Calculated properties

| Compound | Symmetry | Theory | net spin moment [μB/atom] |
|---|---|---|---|
| InLaO | P4/nmm, tetragonal | HSE06 | 0.00 |
| CuAu-I-type Ga₂SbAs | - | HSE06 | 0.00 |